Computed values

Calculations on aluminium orthovanadate(001) (space group #12) (d_slab = 12.1 Å) with r²SCAN yield an EA of 4.96 eV.

With GGA-PBEsol, we obtain for the (100) surface of LiAs (space group P21/c) (10.2 Å film) an EA of 3.03 eV.

With GGA-PBEsol, we obtain for an atomically thin sheet of ordered Sb2Se2.5S0.5 (remark: doubtful) an EA of 4.45 eV.

With HSE03, we obtain for C3Si5(11-20) (space group #156) (d_slab = 6.3 Å) an EA of 4.66 eV.

With r²SCAN+D3(BJ)-ATM, we obtain for BeLiN(001) (space group #14) (d_slab = 9.4 Å) an EA of 3.14 eV.

Calculations on the (11-20) surface of ZnAlAsS (space group R3m) (9.8 Å film) with r²SCAN yield an EA of 3.84 eV.

With HSE, we obtain for BiCaClO2(010) (space group #11) (d_slab = 10.2 Å) an EA of 1.92 eV.

With rVV10, we obtain for an atomically thin sheet of At2CLu2 (space group #164) (number of layers: 1) an EA of 4.31 eV.